Relaxed structures from a DFT study of a Ge dangling bond (backed by three Ge) near the interface of GeO2 on Ge(001)

They can include metastable forms and reference structures, such as a clean host or a free molecule. Learned potentials proposed many of the starting structures, and made any amorphous part.

A reaction's end (Ge124H7O64, net moment 1 μB), relaxed in HSE06:
195
Lattice="11.3532 0 0 0 11.3532 0 0.4811 -0.3806 28.5721" pbc="T T T"
O 4.98 4.874 0.137
H 4.295 9.312 0.055
O 5.795 0.571 0.562
O 3.143 2.847 0.843
O 8.566 8.248 0.809
H 11.138 5.447 1.017
Ge 7.196 1.36 1.321
Ge 2.015 7.432 1.305
Ge 9.754 9.48 1.325
Ge 1.954 1.663 1.431
Ge 4.262 4.044 1.521
Ge 10.171 4.381 1.533
Ge 3.837 9.176 1.49
Ge 7.44 7.123 1.654
Ge 0.163 2.76 2.746
Ge 0.178 8.399 2.663
Ge 3.027 11.19 2.701
Ge 8.588 11.193 2.658
Ge 5.897 2.792 2.822
Ge 2.928 5.642 2.762
Ge 5.717 8.364 2.849
Ge 8.725 5.609 3.025
Ge 4.465 1.266 4.148
Ge 10.053 1.276 4.081
Ge 1.5 9.891 4.141
Ge 1.529 4.204 4.191
Ge 7.164 9.867 4.169
Ge 7.238 4.178 4.305
Ge 4.379 6.924 4.275
Ge 10.198 7.057 4.266
Ge 3.001 2.735 5.522
Ge 8.689 2.704 5.588
Ge 2.938 8.439 5.569
Ge 8.656 8.467 5.56
Ge 5.829 11.269 5.648
Ge 11.445 11.267 5.579
Ge 0.179 5.594 5.678
Ge 5.795 5.557 5.701
Ge 1.548 1.345 6.952
Ge 7.263 1.328 7.04
Ge 4.374 4.114 7.05
Ge 10.077 4.154 7.02
Ge 7.253 7.037 6.997
Ge 4.375 9.838 7.003
Ge 10.045 9.858 7.027
Ge 1.584 7.02 7.059
Ge 2.954 -0.074 8.383
Ge 0.158 2.746 8.415
Ge 5.826 2.731 8.448
Ge 8.645 5.597 8.402
Ge 5.82 8.435 8.415
Ge 11.47 8.424 8.432
Ge 8.655 -0.085 8.465
Ge 2.986 5.577 8.459
Ge 4.373 1.319 9.829
Ge 10.095 1.34 9.847
Ge 7.236 4.196 9.831
Ge 4.429 7.003 9.843
Ge 1.557 9.854 9.809
Ge 1.553 4.154 9.864
Ge 10.041 7.001 9.85
Ge 7.213 9.854 9.862
Ge 11.51 -0.099 11.239
Ge 8.67 2.789 11.224
Ge 11.464 5.575 11.25
Ge 3.003 8.454 11.214
Ge 5.762 -0.091 11.258
Ge 2.995 2.744 11.275
Ge 5.817 5.579 11.276
Ge 8.624 8.43 11.276
Ge 7.176 1.409 12.578
Ge 1.578 7.017 12.575
Ge 1.609 1.261 12.669
Ge 4.398 4.176 12.713
Ge 10.072 4.158 12.706
Ge 7.189 7.018 12.703
Ge 4.364 9.85 12.718
Ge 10.084 9.857 12.651
Ge 8.599 -0.006 13.921
Ge 11.578 2.704 14.043
Ge 11.576 8.438 14.018
Ge 5.811 2.744 14.133
Ge 2.935 5.629 14.054
Ge 8.636 5.616 14.089
Ge 5.728 8.41 14.149
Ge 2.953 -0.123 14.213
Ge 10.044 1.344 15.365
Ge 10.207 6.973 15.39
Ge 7.279 9.877 15.352
Ge 1.613 4.133 15.461
Ge 7.18 4.256 15.529
Ge 4.446 1.274 15.605
Ge 4.172 7.082 15.606
Ge 1.447 9.843 15.642
Ge 9.126 8.812 16.5
Ge 8.932 3.055 16.722
Ge 11.356 5.352 16.796
Ge 3.283 3.034 16.907
Ge 5.546 5.514 16.882
Ge 5.871 11.101 16.919
Ge 10.191 10.957 17.035
O 10.055 4.267 17.284
Ge 2.784 8.45 17.278
O 4.456 4.245 17.467
H 8.915 -0.02 17.822
H 0.597 5.817 18.101
O 8.414 8.404 18.076
H 7.326 1.188 18.152
O 6.27 6.414 18.216
O 6.516 0.662 18.278
O 8.533 2.313 18.298
O 11.472 11.08 18.265
O 2.459 2.514 18.381
Ge 4.562 9.679 18.4
O 1.971 7.505 18.602
O 3.821 11.005 19.293
O 6.773 3.981 19.575
O 10.664 7.434 19.577
Ge 9.164 8.341 19.641
O 5.409 8.714 19.621
Ge 8.263 3.1 19.839
Ge 6.298 7.225 19.767
Ge 11.181 10.691 19.936
Ge 0.963 7.891 19.987
Ge 2.598 2.952 20.064
O 9.66 4.042 20.238
O 3.859 4.136 20.244
O 9.606 9.945 20.195
O 1.096 9.582 20.341
O 1.124 3.735 20.546
O 7.878 7.538 20.487
Ge 5.497 4.41 20.714
Ge 3.962 0.199 20.927
O 11.436 0.748 20.886
O 5.607 6.13 20.958
O 2.88 1.554 21.055
O 8.015 1.915 21.086
O 5.582 0.656 21.366
Ge 10.959 3.838 21.385
O 1.392 7.166 21.506
O 3.518 10.232 21.961
Ge 6.572 1.889 22.07
O 5.871 3.491 22.148
O 10.897 5.263 22.343
Ge 11.262 1.019 22.602
O 10.619 2.627 22.582
O 5.69 8.389 22.601
Ge 0.481 6.596 22.891
O 10.182 -0.183 23.201
Ge 4.45 9.486 23.216
O 1.328 0.974 23.617
O 3.381 2.892 23.617
O 10.507 7.507 23.642
O 7.018 1.51 23.696
O 7.736 6.421 23.721
Ge 6.144 7.165 23.789
H 3.908 3.57 24.048
O 4.71 6.132 24.025
O 1.737 6.22 24.046
O 3.265 8.601 24.142
O 5.082 10.797 24.18
Ge 6.611 0.107 24.634
Ge 2.09 2.225 24.566
Ge 9.264 6.715 24.626
Ge 3.237 6.929 24.626
O 7.973 10.37 24.602
Ge 9.592 -0.322 24.846
O 0.928 3.478 24.881
O 10.036 5.256 25.203
O 6.067 8.233 25.18
H 9.616 0.991 25.605
O 10.478 9.76 25.618
O 2.791 1.501 25.987
Ge 11.249 4.292 26.005
O 8.748 7.636 26.032
O 6.471 0.674 26.281
O 3.139 6.742 26.362
Ge 7.114 8.019 26.538
O 1.709 10.185 26.493
O 10.385 3.01 26.832
Ge 11.55 9.436 26.922
O 0.486 7.725 26.976
Ge 2.667 0.155 27.066
O 0.916 5.083 27.194
O 6.418 6.612 27.282
O 4.217 10.799 27.44
Ge 1.76 6.612 27.456
O 6.901 9.457 27.502
Ge 5.953 10.947 27.537
O 8.079 4.314 27.69
Ge 9.345 3.222 28.23
Ge 6.938 5.415 28.443
O 1.797 0.669 28.489
O 10.845 9.915 28.451
O 8.631 1.646 28.562
